Task: estimate the ωB97M-V//r2SCAN+rVV10 result for the reaction GeH4 → GeH3* + H* (with the H going to the surface's O, opening one of the surface's Si-O bonds) on amorphous SiO2 with 4.1 OH per nm² (1.45 nm² cell) (remark: r2SCAN+rVV10 missed its lab check on barriers; one patch of a glass that a learned potential made; the reference surface relaxed to a lower form; the slab has a lower form).
Answer: energy barrier with respect to the adsorbed state 2.66 eV and TS energy relative to separated reactants 2.30 eV